First-principles data

crystal & symmetry & system & theory & atomic volume [A^3/atom] \\
\hline
BaCu2ZnSe3 & P42/mmc & - & r2SCAN+rVV10 & 22.9 \\
AlIr2Y6 & Immm, orthorhombic & spin-paired calculation & r2SCAN & 25.8 \\